Calculated properties

## tetragonal BaK₂Br₄ in I4̄2d
HSEsol results
calculated band gap: 5.54 eV

## monoclinic InLuRbF₇ in Cc
r2SCAN meta-GGA results
formation energy: -3.48 eV/atom

## Sr2IrSi5 in Amm2
PET-MAD, harmonic (on a structure that the potential relaxed and DFT didn't) results
lowest optical phonon at Γ (negative if imaginary) by a learned potential: 99 cm⁻¹
highest phonon at Γ without the LO shift by a learned potential: 409 cm⁻¹
lowest phonon among the waves that double the cell (negative if imaginary) by a learned potential: 48 cm⁻¹
most imaginary phonon (negative, or 0 if there is none) by a learned potential: 0 cm⁻¹
top of the phonon spectrum by a learned potential: 409 cm⁻¹
mean phonon frequency by a learned potential: 202 cm⁻¹

## Ba2Hg in I4/mmm
r2SCAN meta-GGA results
formation energy: -0.43 eV/atom

## rhombohedral CrMn₃LiO₈ in R3m
r2SCAN meta-GGA results
largest atomic moment: 2.52 μB
magnetisation: 0.00 T
lead of parallel spins over the best other order: -9 meV per magnetic atom

## monoclinic TaLaO₄
r2SCAN meta-GGA results
calculated band gap: 3.97 eV

## delafossite FeCuO₂, compare: mixture
LDA against the same mixture results
energy in LDA above the mixture of its competing phases: -12 meV per atom

## triclinic BrF₂ in P1
r2SCAN+rVV10 results
formation energy: -0.80 eV/atom

## orthorhombic ZnCdMg₄N₄ in I2₁2₁2₁
r2SCAN meta-GGA results
volume: 12.7 Å³/atom

## monoclinic Cr₅Se₅S₂Cl in Cm
r2SCAN meta-GGA results
formation energy: -0.94 eV/atom

## monoclinic Ni₃MgCuO₅ in C2/m
r2SCAN+rVV10 results
volume: 9.1 Å³/atom

## tetragonal InMg₂NaS₄ in I4̄2m
r2SCAN meta-GGA results
density: 2.66 g/cm³
energy above competing phases: 52 meV/atom
cohesive energy: 3.68 eV/atom

## CaAlRuO5 in C2/c
r2SCAN meta-GGA results
density: 4.31 g/cm³
energy above competing phases: 9 meV/atom
cohesive energy: 5.65 eV/atom

## orthorhombic Ga₃Pt₇ in Pmc2₁
DFT (PBE) results
calculated band gap: 0.00 eV

## monoclinic Cu₂Pb₇O₈Br₂ in Cm
r2SCAN+rVV10 results
largest atomic moment: 0.60 μB
magnetisation: 0.00 T
lead of parallel spins over the best other order: -4 meV per magnetic atom

## orthorhombic SnCa₂SrS₄ in Pmn2₁, start: r²SCAN
G0W0@r2SCAN results
least direct gap by G0W0 from r2SCAN: 1.39 eV
excess of the least direct gap over the band gap by G0W0 from r2SCAN: 0.00 eV